First-principles data

Within r²SCAN+rVV10, InAg4Y3S8 in #166 is found to have an electron DOS effective mass of 0.24 m₀, a conduction band effective density of states N_c at 300 K of 3e+18 per cm³, a CB1–CB2 separation of 2.18 eV, a hole effective mass of 0.73 m₀, a DOS effective mass m*_DOS (holes) of 2.3 m₀ and an effective DOS N_v (T = 300 K) of 8.5e+19 per cm³. Ga2Pt3La in #191 was studied in DFT-r2SCAN, where its plasma frequency equals 5.68 eV, its √⟨v_F²⟩ equals 8.57 ×10⁵ m/s, its figure of merit ρ_0λ equals 13.6 ×10⁻¹⁶ Ω m², its minimum plasma frequency equals 3.69 eV, its maximum plasma energy ħω_p equals 8.33 eV and its figure of merit ρλ along the optimal transport axis equals 7.06 ×10⁻¹⁶ Ω m². Within DFT-r2SCAN, AlZnZr in #194 is found to have a Bader volume averaged over Zr sites of 16.1 Å³, a Bader volume averaged over Zn sites of 21.4 Å³ and a Bader volume averaged over Al sites of 14.7 Å³. C12H10Br2 in #15 was studied in r²SCAN+rVV10, where its 46 component of the elastic stiffness tensor in Voigt notation equals -2.5 GPa. Ga3PtMg2 in #194 was studied in DFT-r2SCAN (remark: metallic, and in good metals electrons carry most of the heat), where its bulk modulus divided by modulus of rigidity equals 2.31, its longitudinal wave speed c_L equals 4.60 km s⁻¹, its speed of sound (transverse waves) equals 2.41 km s⁻¹, its average speed of sound equals 2.69 km s⁻¹, its Debye temperature T_D equals 314 K and its κ_L,min equals 0.80 W m-1 K-1. CuPd14Ni in #38 was studied in DFT-r2SCAN, where its μ_Ni equals 1.26 μ_B and its μ_Cu equals 0.03 μ_B. Within DFT-HSE06, SrMnP2O8 in #12 is found to have a maximum absolute site-projected moment within Mn spheres of 2.56 μ_B. Within DFT-r2SCAN, CuZrSiP in #129 (remark: metallic, and in good metals electrons carry most of the heat) is found to have an electronic contribution to the thermal conductivity at 300 K (Wiedemann–Franz law) of 47 W m-1 K-1, a bulk modulus divided by modulus of rigidity of 1.51, a longitudinal wave speed c_L of 6.86 km s⁻¹, a speed of sound (transverse waves) of 4.07 km s⁻¹, an average speed of sound of 4.50 km s⁻¹, a Debye temperature T_D of 541 K and a κ_L,min of 1.4 W m-1 K-1.